PBEsol run on orthorhombic hafnium titanium oxide (HfTi3O8) (space group Immm) finished: mixing energy relative to TiO2 and HfO2 in the P42/mnm structure = 18.58 meV/atom